Within DFT (r2SCAN), Ba2Eu(BO3)2 (space group C2/m) is found to have an incompressibility of 82 GPa.

Within DFT (PBE), HoTiTa3C5 (space group R3m) (spin polarization neglected) is found to have an incompressibility of 261 GPa.

When VN (B1, Fm-3m) is measured, the bulk modulus is 268 GPa (film on MgO substrate). Within DFT (r2SCAN), VN (space group P6_3/mmc) is found to have an incompressibility of 348 GPa.

Within DFT (r2SCAN), V3BN (space group Cmcm) is found to have an incompressibility of 286 GPa.

Within DFT (r2SCAN), V3AsN (space group Cmcm) is found to have an incompressibility of 158 GPa.

Within DFT (r2SCAN), Yb3Tl (space group Pm-3m) is found to have an incompressibility of 34 GPa.

UIr (space group I2_13) was studied in DFT (r2SCAN), where its incompressibility equals 222 GPa.

NaLi3F4 (space group R-3m) was studied in DFT (r2SCAN), where its incompressibility equals 69 GPa.